First-principles data

When GeSiO4 (space group Pmn2_1, no. 31) (+0.8% (001) biaxial strain) is calculated with DFT-PBEsol, the longest distance from Ge to its first shell of neighbours is 1.938 Å and the strain normal to the (001) plane is -0.802 %. When SiGe (space group Cc, no. 9) (-2% (010) biaxial strain) is calculated with DFT-PBEsol, the longest distance from Ge to its first shell of neighbours is 2.444 Å and the strain normal to the (010) plane is 1.103 %. When SnGeSc2Sb2S8 (space group C222, no. 21) (+1.5% (001) biaxial strain) is calculated with DFT-PBEsol, the longest distance from Ge to its first shell of neighbours is 2.884 Å and the strain normal to the (001) plane is -1.208 %. We ran DFT-PBEsol on orthorhombic zinc germanium dinitride (space group Pna2_1, no. 33) (+3% (001) biaxial strain) and found that its longest distance from Ge to its first shell of neighbours is 1.899 Å. We ran DFT (LDA) on manganese iron germanide (MnFe3Ge8) (space group C222, no. 21) and found that its longest distance from Ge to its first shell of neighbours is 3.076 Å. When orthorhombic platinum monogermanide is calculated with DFT-PBEsol, the longest distance from Ge to its first shell of neighbours is 2.660 Å. We ran DFT-PBEsol on SnGeSi2O8 (space group Pmmm, no. 47) (+1% axial strain in the [010] direction) and found that its longest distance from Ge to its first shell of neighbours is 1.979 Å and its mean transverse strain is -0.161 %. We ran DFT-PBE on Si2GeSn (space group Pmm2, no. 25) and found that its longest distance from Ge to its first shell of neighbours is 2.629 Å. We ran DFT-r2SCAN on Ni8Ge3Si (space group Pmm2, no. 25) (+1.5% axial strain in the [010] direction) and found that its longest distance from Ge to its first shell of neighbours is 2.634 Å and its mean transverse strain is -0.322 %. We ran DFT-r2SCAN on Ge5Si11 (space group Pm) (-1% biaxial strain in the (010) plane) and found that its longest distance from Ge to its first shell of neighbours is 2.431 Å and its strain normal to the (010) plane is 0.446 %. When SnGeSSe3 (space group Pm, no. 6) (+1.6% (001) biaxial strain) is calculated with PBE+D3(BJ), the longest distance from Ge to its first shell of neighbours is 2.636 Å and the strain normal to the (001) plane is -2.326 %. We ran DFT-PBEsol on Ru2GeSi (space group P21) (+1.5% uniaxial strain along [100]) and found that its longest distance from Ge to its first shell of neighbours is 3.005 Å and its mean transverse strain is -0.541 %. We ran DFT-PBE on cobalt platinum germanide (CoPt3Ge4) (space group Pm, no. 6) (+1.5% (001) biaxial strain) and found that its longest distance from Ge to its first shell of neighbours is 2.946 Å and its strain normal to the (001) plane is -1.544 %. We ran DFT-PBEsol on Li4GeO4 (lithium orthogermanate) (space group P-1, no. 2) (-2% (001) biaxial strain) and found that its longest distance from Ge to its first shell of neighbours is 1.780 Å and its strain normal to the (001) plane is 1.288 %. We ran rev-vdW-DF2 on Ge4S2SeTe (space group Pm, no. 6) (+2% (001) biaxial strain) and found that its longest distance from Ge to its first shell of neighbours is 2.621 Å and its strain normal to the (001) plane is -1.054 %. When CoNi3Ge2Si2 (space group Pm) (-2.25% biaxial strain in the (001) plane) is calculated with DFT-PBE, the longest distance from Ge to its first shell of neighbours is 2.662 Å and the strain normal to the (001) plane is 2.292 %. We ran DFT-PBE on CoIrGeSi (space group P2_1, no. 4) (-0.75% axial strain in the [100] direction) and found that its longest distance from Ge to its first shell of neighbours is 3.000 Å and its mean transverse strain is 0.284 %. When SnGe4SeTe4 (space group Cm, no. 8) (-1% (100) biaxial strain) is calculated with r2SCAN+rVV10, the longest distance from Ge to its first shell of neighbours is 3.134 Å and the strain normal to the (100) plane is 0.847 %. When PbSn3Ge4Si4 (space group Cm, no. 8) (-1% axial strain in the [010] direction) is calculated with DFT-r2SCAN, the longest distance from Ge to its first shell of neighbours is 2.662 Å and the mean transverse strain is 0.211 %. We ran DFT-PBEsol on palladium nickel germanide (Pd3NiGe4) (space group Pm, no. 6) (P = 7.5 GPa) and found that its longest distance from Ge to its first shell of neighbours is 2.782 Å and its change in volume is -4.425 %. When MgNa2GeO4 (space group C2/m, no. 12) (-3% (001) biaxial strain) is calculated with DFT-PBEsol, the longest distance from Ge to its first shell of neighbours is 1.956 Å and the strain normal to the (001) plane is 1.367 %. When HfGeTi2O8 (space group P2) (+1.2% biaxial strain in the (001) plane) is calculated with DFT-r2SCAN, the longest distance from Ge to its first shell of neighbours is 1.935 Å and the strain normal to the (001) plane is -1.424 %. When Ni4Ti4GeSi3 (space group Pm, no. 6) (P = 4 GPa) is calculated with DFT-PBEsol, the longest distance from Ge to its first shell of neighbours is 2.615 Å and the change in volume is -2.078 %. When Ti3NbSi2Ge2 (space group Pmmm, no. 47) (+0.75% axial strain in the [001] direction) is calculated with DFT-PBE, the longest distance from Ge to its first shell of neighbours is 2.982 Å and the mean transverse strain is -0.309 %.